Within LAK ΔSCF on r2SCAN geometries, an O atom (neighbours Ga at 1.94 Å (which has 5 O), Zn at 1.96 Å (4 O), In at 2.21 Å (6 O), In at 2.25 Å (5 O); 2.45 Å from the defect) at an O vacancy (charge 0; the missing O was bonded to 3 In and 1 Zn; nearest metals In at 1.9 Å, In at 2.2 Å, Zn at 2.3 Å, In at 2.3 Å and Zn at 3.2 Å) in amorphous In-Ga-Zn oxide (In:Ga:Zn = 4:2:3) (remark: not checked against measurements; a learned potential made the glass; it may ionize in a larger cell) is found to have an O 1s XPS binding energy shift vs. the mean over O atoms in the defect-free film of -0.21 eV. Within PBEsol ΔSCF on r2SCAN geometries, Ti replacing Ga in monoclinic InGaZnO4 [#10] (Ga and Zn ordered in rows, charge +1, atom: O with 1 Ti at 1.81 Å and 2 Zn at 2.00 Å, 1.8 Å from the defect) (remark: such values missed their lab check) is found to have an O 1s binding energy shift with respect to the corresponding site in the pristine bulk of 0.39 eV and an O 1s XPS chemical shift vs. the mean of all oxygen sites in the defect-free crystal of 0.48 eV. Within r2SCAN ΔSCF on r2SCAN+rVV10 geometries, an O atom (bonded to Mo) of intact adsorbed MoO2Cl2 on monoclinic HfO2 with a fluorinated (001) face carrying bridging fluorine at an areal density of 7.6 nm⁻² (surface coverage 0.95 nm⁻²) (remark: not checked against measurements; one of several forms of this termination; the surface is metastable, as it has a lower form; partly dissociated, with a bond stretched by over 18%) is found to have a ΔEB(O 1s) relative to Mo-bonded O in MoO2Cl2 gas of -1.02 eV, an O 1s CLS in the initial-state approximation, relative to O bonded to Mo in isolated MoO2Cl2 molecules of 0.39 eV and a final-state relaxation contribution to the O 1s chemical shift from oxygen bonded to molybdenum in the free MoO2Cl2 molecule of -1.41 eV. An O atom (in Cl4MoO; bonded to Mo, and to Si of the surface) of reacted MoOCl4 (inserted into a surface Si-O bond) on dried amorphous SiO2 substrate with exposed, strained silicon sites and 1.4 × 10¹⁴ free OH groups per cm² (surface coverage 0.69 nm⁻²) was studied in HSE06 ΔSCF on r2SCAN+rVV10 geometries (remark: not checked against measurements; one small patch, and a learned potential made the glass; the surface is metastable, as it has a lower form; other products may be lower), where its ΔEB(O 1s) relative to Mo-bonded O in MoOCl4 gas equals -1.58 eV. Within PBEsol ΔSCF on r2SCAN+rVV10 geometries, an O atom (in C6MoO6; bonded to C, and to Si of the surface) of reacted Mo(CO)6 (turned into C6H2MoNO6 (with NH2 from the slab, on Si)) on amorphous Si3N4 (NH2: 4.3 nm⁻², NH: 4.3 nm⁻²) (surface coverage 0.86 nm⁻²) (remark: not checked against measurements; one small patch, and a learned potential made the glass; the surface is metastable, as it has a lower form; other products may be lower) is found to have a core-level O 1s binding-energy shift (relative to O bonded to C in gaseous hexacarbonylmolybdenum) of -3.21 eV. An O atom (neighbours Ga at 1.87 Å (which has 4 O), In at 2.08 Å (5 O), In at 2.48 Å (6 O)) in amorphous In-Ga-Zn oxide (In:Ga:Zn = 1:3:2) (defect-free, quenched sample 1) was studied in HSE06 ΔSCF on r2SCAN geometries (remark: not checked against measurements; a learned potential made the glass), where its O 1s XPS binding energy shift vs. the mean over O atoms in the defect-free film equals -0.77 eV. An O atom (bonded to 2 Si at 1.61 Å with an angle of 142°; 4.1 Å from the defect's centre; 3.6 Å into the amorphous SiO2 from the interface) at a Si dangling bond (backed by three O) (charge 0; spin moment 1 μB; 4.3 Å into the amorphous SiO2 from the interface) in a stack of SiO2 on Si0.75Ge0.25(110) strained to Si was studied in HSE06 ΔSCF (remark: atoms' shifts narrowly missed their lab check; one small model of the interface; the mean of any spin-split line), where its XPS binding-energy shift of O 1s from the same atom's defect-free value equals 0.00 eV. Within r2SCAN ΔSCF, an O atom (bonded to 1 Al at 1.87 Å and 3 Mo at 2.06 to 2.29 Å; 2.9 Å from the defect's centre; 1.4 Å outside the electrode's outer plane) at interstitial H (1.1 Å outside the electrode's outer plane) in a stack of sandwich of non-crystalline Al2O3 between molybdenum (110) slabs enriched in oxygen by 6.2 atoms per nm² (remark: atoms' shifts narrowly missed their lab check; one small model of the interface; the stack has a lower, rebuilt form) is found to have a XPS binding-energy shift of O 1s from the same atom's defect-free value of -0.06 eV.